MgZrAu6 (space group No. 12) by r²SCAN => formation energy from the elements -0.45 eV per atom
Cs2KIrI6 (space group Fm-3m) by r2SCAN+rVV10 => formation energy from the elements -1.08 eV per atom
Pd2PoO4 (space group No. 88) by r²SCAN => formation energy from the elements -0.78 eV per atom
Hf2BiSb (space group No. 99) by r²SCAN => formation energy from the elements -0.36 eV per atom